PBE0 predicts that Cs2PbF6 (P-3m1) (at 6 GPa) has a cell volume per atom of 17.3 Å³/atom.